Calculated properties

Calculations on neutral Si_W in WNbSi₄ in C2/m (supercell size: 36 atoms) with DFT-PBEsol yield a D(E) averaged from about 0.4 eV below to about 0.4 eV above E_F of 0.246 states/eV per atom. With rev-vdW-DF2, we obtain for a neutral Mo vacancy in 2H-MoS2 in P63/mmc (24-atom cell, S-rich) a formation enthalpy of 3.6 eV. With DFT-PBE, we obtain for YSc2Al2N5 in R3m a cell parameter a of 3.147 Å and a c lattice constant of 38.16 Å. With HSE06@PBE, we obtain for ordered Ge₀.₇₅Si₀.₂₅ in R3̄m ((0001) biaxial strain ε = +1% (a {111} plane of the underlying cubic structure)) a calculated width of the largest electronic gap close to E_F of 0.528 eV and a calculated E_LUMO − E_HOMO of 0.528 eV. With DFT-PBEsol, we obtain for the (001) surface plane of C49 hafnium disilicide (t_film = 5.5 Å) a D(E) averaged from about 0.2 eV below to about 0.2 eV above E_F of 0.444 states/eV per atom. Calculations on the (010) surface plane of monoclinic hafnia in P2₁/c (t_film = 5.2 Å) with HSE06@PBE yield a calculated E_g of 3.4 eV. In the lab, bulk HfO2 (monoclinic, P21/c) shows a band gap of 5.7 eV. With DFT-PBEsol, we obtain for the (11-20) surface of AlB2-type TiB2 in P6/mmm (7.5 Å film) a D(E) averaged from about 0.2 eV below to about 0.2 eV above E_F of 0.446 states/eV per atom. With DFT-PBEsol, we obtain for the (110) surface plane of diamond (carbon) (8.8 Å layer with hydrogen surface passivation) a calculated direct band gap of 2.151 eV. When bulk C (diamond, Fd-3m) is measured, the smallest direct gap is 7.3 eV (Γ25'v to Γ15c).